hexagonal La2O3 in P-3m1 by SevenNet-0 (machine-learned potential) → formation energy per atom -3.47 eV/atom; vs measured: formation enthalpy -1793.7 kJ/mol (A-type hexagonal)
Al₂B₂P₃As in P3m1 by PET-MAD-S 1.6 (machine-learned potential) → formation energy per atom -0.24 eV/atom
Ti2Ni3Cu in P-3m1 by r2SCAN+rVV10 → formation energy per atom -0.33 eV/atom
Fe7Co in P-6m2 by SevenNet-l3i5 (machine-learned potential) → formation energy per atom -0.05 eV/atom
Ni₂PtCo in I4/mmm by optB88-vdW (remark: doubtful: it includes the strain energy of another functional's geometry) → formation energy per atom -0.03 eV/atom
Bi₂Si₃O₉ in P6₃/m by MACE-MPA-0 (machine-learned potential) → formation energy per atom -2.44 eV/atom
PbSnSe2 in P4/nmm by PET-MAD-S 1.6 (machine-learned potential) → formation energy per atom -0.55 eV/atom
NbRbI₅Cl in P1 by PET-OMAD-S (machine-learned potential) → formation energy per atom -0.96 eV/atom
Al₃Co₄Ta in I4/mmm by r2SCAN+rVV10 (remark: doubtful: it includes the strain energy of another functional's geometry) → formation energy per atom -0.50 eV/atom
Cu₅Sc in P6/mmm by DFT-LDA → formation energy per atom -0.13 eV/atom
Bi3S4 in R-3m, sheet, 1 layer by rVV10 → formation energy per atom -0.36 eV/atom
LiCsTeCl₆ in P312 by mBEEF → formation energy per atom -1.42 eV/atom
W₃Ta in Immm by MACE-MPA-0 (machine-learned potential) → formation energy per atom -0.09 eV/atom
Ir₂CoMn₃Si₆ in C2/m by r2SCAN meta-GGA → formation energy per atom -0.32 eV/atom
SnPd₅ in Cmmm by SevenNet-0 (machine-learned potential) → formation energy per atom -0.33 eV/atom
K3OBr in P4/mbm by HSE06 hybrid DFT → formation energy per atom -1.37 eV/atom
Ga₄Ag₂PdBa in R3̄m by r2SCAN+D3(BJ)-ATM → formation energy per atom -0.30 eV/atom
Mn₂Cr₂VTa₇ in I4mm by PET-OMat-S (machine-learned potential) → formation energy per atom -0.09 eV/atom
Bi₂CaO₄ in C2/m by DFT (PBEsol) → formation energy per atom -1.81 eV/atom
CuSr₂ in C2/m by vdW-DF3-opt2 (remark: doubtful: it includes the strain energy of another functional's geometry) → formation energy per atom -0.08 eV/atom
CuC4N6 in P42/mnm by PET-OMat-S (machine-learned potential) (remark: doubtful: it includes the strain energy of another functional's geometry) → formation energy per atom 0.33 eV/atom
TiTa5Al2C4 in P-3m1 by DFT-LDA (remark: doubtful: it includes the strain energy of another functional's geometry) → formation energy per atom -0.68 eV/atom
PdIr₄Sc₅ in P4/mmm by PET-OMAD-S (machine-learned potential) → formation energy per atom -0.99 eV/atom
HfTaN2 in P-3m1 by HSE06 hybrid DFT (remark: doubtful: it includes the strain energy of another functional's geometry) → formation energy per atom -1.11 eV/atom
ordered BaSe₀.₂₅S₀.₂₅Te₀.₅ in Pmm2 by r2SCAN meta-GGA → formation energy per atom -2.24 eV/atom
AlPSiS in P3m1 by PET-OMat-S+D3(BJ) (machine-learned potential) → formation energy per atom -0.54 eV/atom
Mn3Sn in P63/mmc by PET-OMat-S (machine-learned potential) → formation energy per atom 0.08 eV/atom
Cr₅Mo₄ in I4/mmm by MS1 (remark: doubtful: it includes the strain energy of another functional's geometry) → formation energy per atom 0.20 eV/atom
LaSeO3F in P21/m by r2SCAN meta-GGA → formation energy per atom -2.54 eV/atom
Ni₃Pd₃Co in R3m by r2SCAN meta-GGA → formation energy per atom 0.06 eV/atom
Ba4Ca8AlPb3 in Cm by PET-OMat-S (machine-learned potential) → formation energy per atom -0.32 eV/atom
Sn₄CuAuPd₂ in P3̄m1 by PET-MAD-S 1.6 (machine-learned potential) → formation energy per atom -0.27 eV/atom